[GGA-PBEsol] LaCoCd5 (P4/mmm): elastic stiffness coefficient c13 = 56.00 GPa, elastic stiffness coefficient c33 = 87.01 GPa, elastic stiffness coefficient c44 = 18.86 GPa, max. atomic spin moment ms = 1.134 Bohr magnetons, Poisson's ratio from the Hill-averaged bulk and shear moduli = 0.372, longitudinal sound velocity vl (polycrystalline) = 3.289 km/s
[HSE06 hybrid DFT] AgAuTe2 (C2/m): density of electronic states g(E) within roughly 0.2 eV on either side of the Fermi level = 0.161 states/eV per atom, avg. Fermi velocity vF = 6.029 10⁵ m/s
[r2SCAN meta-GGA] Y2GaAg (Fm-3m): resistivity ρ at 300 K = 42 μΩ cm
[r2SCAN meta-GGA] HfAu2 (I4/mmm): atomic volume = 18 Å³/atom